First-principles data

## gas-phase reaction cyclo[C(CH2CH3)CH2CH2CH2CH] → cyclo[C(CH2CH3)CH2CH2CHCH] + H
ωB97M-V//PBE0-D3(BJ) results
remark: not checked against measurements
reaction enthalpy at 298 K: 350.4 kJ mol⁻¹